Formula, Symmetry, System, Theory, Remark, Result
InGaZnO4, "P2/m, No. 10", "Ir_{Ga}, ordered-cation model, N↑ − N↓ equivalent to 0 μB at q = +2 and 1 μB at q = +1", HISS, such values missed their lab check, "Eem^vert (e⁻ capture, initial q = +2) 0.92 eV; vertical photoionization energy for electron emission from charge state +1 3.66 eV; vertical emission energy for recombination of a valence band hole with the defect in charge state +1 0.38 eV; vertical absorption energy for exciting a valence band electron to the defect at charge +2 3.13 eV"
amorphous Si3N4 with 4.3×10¹⁴ cm⁻² NH2 and 4.3×10¹⁴ cm⁻² NH, -, "reaction N-H* + Ru(tmm)(CO)3 → N-Ru(CO)3(tmm·H)* (Ru(tmm)(CO)3 = tricarbonyl(trimethylenemethane)ruthenium) at a full inhibitor layer of 2,2,6,6-tetramethyl-3,5-heptanedione (enol) (bound by Hthd + NH2* → C11H19O2* + NH3; 1.7 per nm²), 1.16 nm² supercell, gas pressure 10 Pa", transition-state theory on HSE06-D3(BJ)//r2SCAN+rVV10, "not checked against measurements; from a constrained structure, not a true saddle; its edge-sharing tetrahedra may be unusually reactive; one patch of a glass that a learned potential made; the final products' energy is unknown; the slab has a lower form; with estimated vibrations", "log10 of the net turnover frequency in s⁻¹ at 150 °C, neglecting competing reactions -50.2; log10 of the net turnover frequency in s⁻¹ at 250 °C, neglecting competing reactions -40.7; log10 of the net turnover frequency in s⁻¹ at 350 °C, neglecting competing reactions -34.2"
4H-SiC, "P6_3mc, No. 186", "nearest-neighbor Ti_{Si}–V_{C} pair, 4H polytype, charge +1, spin 1/2, on the hexagonal site of C and the quasi-cubic site of Si, about Cs symmetry, nucleus: Si with 4 C at 1.88 to 1.93 Å, 4.79 Å from the atom with the most spin", PBEsol on HSE06 geometries, -, net spin within the atom's Voronoi cell 0.018 electrons
"Ru(0001), with a full layer of H in fcc hollows", -, "C atom (in C6H19N2Si, which has no bond to the surface; bonded to 3 H and N; C-N 1.49 Å; one of 3 alike) of reacted SiMe2(NMe2)2 (turned into C6H19N2Si (with H from the slab, with no bond to the surface)), coverage 0.99 per nm²", RPBE ΔSCF on r2SCAN+rVV10 geometries, "its lab check passed, but had no case like this; other products may be lower; the hole is probably overscreened in this small cell; a charge-transfer final state, so the main line may lie higher", C 1s core-electron binding energy (CEBE) from EF on a scale anchored to one measured line 287.18 eV
clean GaSb (110), -, "reaction P (adatom) + Sb (top layer) → P (top layer) + Sb (adatom) (an adatom's exchange into the top layer), surface supercell of 1.58 nm²", RPBE//r2SCAN+rVV10, not checked against measurements; a lower path may exist, "reaction barrier 0.72 eV; Ea,rev 0.94 eV"
"titanium-doped ZrO2, monoclinic P21/c polymorph, 3.12% cation-site doping", -, "0 GPa, Zr31TiO64 quasirandom supercell, single configuration", DFT-HSE06, not checked against measurements, pseudocubic short-axis length 5.140 Å; middle pseudocubic lattice parameter 5.186 Å; maximum pseudocubic lattice parameter 5.320 Å
"Si(100)-(2×1):H,OH with one of each on every dimer and all OH along the same edge of the row", -, "O atom (in a molecule with no bond to the surface; bonded to H and C; accepting an H bond from O, donating an H bond to O) of intact adsorbed MeOH, at a coverage of 0.85/nm²", HSE06 ΔSCF on r2SCAN+rVV10 geometries, -, O 1s XPS binding energy referred to the vacuum level of the surface before adsorption and calibrated to a single measured peak 537.35 eV
Co(CO)3(NO)* → Co(CO)2(NO)* + CO* on Si-terminated CoSi2(111) with 16.1 preadsorbed Si atoms/nm², -, A = 1.12 nm², harmonic transition-state theory on optB88-vdW//rev-vdW-DF2, the same calculation in rev-vdW-DF2 missed its lab check on clean surfaces' barriers, "log10(k1/s⁻¹), forward step, T = 200 °C 2.0; log10(k1/s⁻¹), forward step, T = 300 °C 4.0; log10(k1/s⁻¹), forward step, T = 400 °C 5.4; 300 °C reverse rate constant per site at unit coverages, log10(k/s⁻¹) 8.6; log10 of the fraction of gas-phase collisions with the surface that lead to reaction at 300 °C -6.7"